DFT results

NiAs-type titanium monoantimonide, (10-10) slab / r2SCAN meta-GGA / surface energy γ 1.11 J/m²
Cd2Sn2As3N [C2, monoclinic], (10-1) slab / r2SCAN meta-GGA / surface energy γ 0.64 J/m²
GdTiO3 [Pnma, orthorhombic], (001) slab / r2SCAN meta-GGA / surface energy γ 1.38 J/m²
Y5AlSe4 [I4/m, tetragonal], (001) slab / r2SCAN meta-GGA / surface energy γ 0.64 J/m²